{"compound": "O vacancy with added F near the SiO2/Si(001) interface (model 3)", "system": "0.3 Å from interface 1 on the Si side", "method": "HSE", "remark": "one site in one model; shallow levels aren't counted", "ground-state charge state in the p-type limit (EF at the Si VBM) [e]": 1, "most stable charge state for a Fermi level at the Si conduction-band edge [e]": -1}
{"compound": "near-interface V_O–H complex for HfO2/SiO2 on Si(001) in model 2", "system": "in the silicon, 0.0 Å away from interface 1 with SiO2, top (001) face", "method": "TASK", "remark": "one site in one model; shallow levels aren't counted", "ground-state charge state in the p-type limit (EF at the Si VBM) [e]": 1, "most stable charge state for a Fermi level at the Si conduction-band edge [e]": -1}
{"compound": "a Si vacancy near the interface of Si4O5N2 on Si(001)", "system": "3.4 Å into the Si from interface 1, at a site bonded to 4 Si", "method": "HISS", "remark": "one site in one model; shallow levels aren't counted; a nearby site is lower; a lower state of another sort isn't counted; a broken-symmetry spin state", "ground-state charge state in the p-type limit (EF at the Si VBM) [e]": 1, "most stable charge state for a Fermi level at the Si conduction-band edge [e]": -1}
{"compound": "Si-site N complexed with H in the vicinity of the Si(001)–HfO2 interface", "system": "in the silicon, 2.1 Å away from interface 1 with HfO2, top (001) face", "method": "HSE", "remark": "one site in one model; shallow levels aren't counted; includes a wider rearrangement of the stack; its depth differs with its charge", "ground-state charge state in the p-type limit (EF at the Si VBM) [e]": 2, "most stable charge state for a Fermi level at the Si conduction-band edge [e]": 0.00}
{"compound": "interstitial H near the interfaces of ZrO2 over SiO2 on Si(001)", "system": "located 1.0 Å into the amorphous ZrO2 film from interface 3, the second SiO2/ZrO2 interface, attached to 1 O at charge +1 and to 2 Zr at charge -1", "method": "r²SCAN", "remark": "one site in one model; shallow levels aren't counted; its depth differs with its charge", "ground-state charge state in the p-type limit (EF at the Si VBM) [e]": 1, "most stable charge state for a Fermi level at the Si conduction-band edge [e]": -1}
{"compound": "N-vacancy defect near the interface between Si3N4 and Si(111)", "system": "a-Si3N4 side, 2.4 Å from interface 1, site with 3 Si nearest neighbors", "method": "TASK", "remark": "one site in one model; shallow levels aren't counted; the defect moves or rebonds away from this site", "ground-state charge state in the p-type limit (EF at the Si VBM) [e]": 1, "most stable charge state for a Fermi level at the Si conduction-band edge [e]": -1}